r²SCAN predicts that Fe2MnSn in I4mm has a ⟨ε2^inter⟩ (800–2500 nm) of 38.

r²SCAN gives the Rh-Zn-Ga compound Rh₆ZnGa₅ in Cmmm a ⟨ε2^inter⟩ (800–2500 nm) of 17.

r²SCAN gives the Au-Pd-Al compound Au₂PdAl in Cmcm a ⟨ε2^inter⟩ (800–2500 nm) of 37.

r²SCAN predicts that the Ti-Rh-Sn compound Ti₂Rh₂Sn in P4/mbm has a ⟨ε2^inter⟩ (800–2500 nm) of 50.

r²SCAN predicts that yttrium copper gallium germanide (Y₂CuGa₂Ge) in P-6m2 has a ⟨ε2^inter⟩ (800–2500 nm) of 24.

r²SCAN gives the Ti-Au-Zn compound Ti₂Au₃Zn₃ in R3m a ⟨ε2^inter⟩ (800–2500 nm) of 37.

r²SCAN predicts that Ba2Mg4GeSi3 in P-4m2 has a ⟨ε2^inter⟩ (800–2500 nm) of 8.6.

r²SCAN gives tantalum aluminum silicide (Ta₃Al₂Si₄) in C2 a ⟨ε2^inter⟩ (800–2500 nm) of 24.

r²SCAN predicts that ZrPd2Pt8 in C2/m has a ⟨ε2^inter⟩ (800–2500 nm) of 79.

r²SCAN predicts that Sr2ScPd3As4 in P-4m2 has a ⟨ε2^inter⟩ (800–2500 nm) of 14.

r²SCAN gives the Sc-Zr-Zn compound Sc₂ZrZn₈ in Immm a ⟨ε2^inter⟩ (800–2500 nm) of 38.

r2SCAN+rVV10 predicts that Ba2MgIn2Bi4 in C2/m has a ⟨ε2^inter⟩ (800–2500 nm) of 12.

r2SCAN+rVV10 predicts that Sr3Au4Sb4 in Immm has a ⟨ε2^inter⟩ (800–2500 nm) of 22.

r²SCAN gives Y₂B₃C in Pmm2 a ⟨ε2^inter⟩ (800–2500 nm) of 12.

r²SCAN gives La2Ir2Si2B in C2/m a ⟨ε2^inter⟩ (800–2500 nm) of 23.

r²SCAN gives SrZnAl3 in I-4m2 a ⟨ε2^inter⟩ (800–2500 nm) of 26.